Formula; Symmetry; Theory; Electron band mass [mₑ]
K3Na2AuO2Te; P-4m2; GGA-PBEsol; 1.09